Computed values

scandium trialuminide (Pm-3m, #221), bound B–vacancy pair, with the vacancy on the Al site,, B next to 4 Al and 4 Sc; r²SCAN+rVV10 on rescaled r²SCAN geometries (remark: not checked against measurements); binding energy of interstitial B to the vacancy (positive if they attract, without zero-point energy) 0.87 eV; binding energy of interstitial B to the vacancy (positive if they attract, with zero-point energy from r2SCAN) 0.94 eV
rhodium silicide (Pnma, #62), bound B–vacancy pair, with the vacancy on the Rh site,, B next to 3 Si and 2 Rh; PBEsol on rescaled r²SCAN geometries (remark: not checked against measurements); binding energy of interstitial B to the vacancy (positive if they attract, without zero-point energy) 0.53 eV; binding energy of interstitial B to the vacancy (positive if they attract, with zero-point energy from r2SCAN) 0.53 eV